Computed values

Crystal, Symmetry, Case, Theory, Remark, Result
MgIn2N2, R-3m, -, r²SCAN+rVV10, -, elongation of the equilibrium morphology 1.32; flatness of the crystal's equilibrium form 1; Wulff area fraction of the main facet family 94 %; Wulff-averaged surface energy 1.14 J m-2; energy of formation of a 5 nm nanocrystal -0.251 eV/atom; Wulff crystal sphericity 0.82
Ba3Pt8Tl, R3m, neutral Ba vacancy, DFT-PBEsol, -, vacancy-induced change in total magnetic moment 0.00 Bohr magnetons
Mg2Nb2VO8, C2/c, -, DFT-r2SCAN, -, bulk elastic modulus 154 GPa
CsZn2(BO3)Cl2, R32, -, DFT-HSE06, -, calculated E_gap 5.57 eV
Cu2HgSnTe3S, Cm, -, r²SCAN+rVV10, -, V/N 27.4 A^3/atom
BST50, I4mm, -, r²SCANh, -, magnetic moment 0.00 Bohr magnetons per atom
ScSbO4, P2_1/c, -, DFT-HSE06, -, magnetic moment 0.00 Bohr magnetons per atom
HfCu, P4/nmm, (110) surface, "the study of a molecule's splitting in DFT (RPBE, on a path from the gas that only a learned potential relaxed)", on (110), "activation barrier Ea for dissociating gaseous O2 on the surface, calculated with the RPBE functional 0.00 eV"